rhombohedral magnesium telluride (MgTe) (R-3m), Bi incorporated on the Mg sublattice (BiMg), 1 of 14 replaced
functional: rVV10
substitutional energy: 2.47 eV

wolframite nickel tungstate, Sc incorporated on the W sublattice (ScW), 1 of 4 replaced
functional: r2SCAN+rVV10
remark: not the ground state; doubtful: it includes the strain energy of another functional's geometry
substitutional energy: 1.06 eV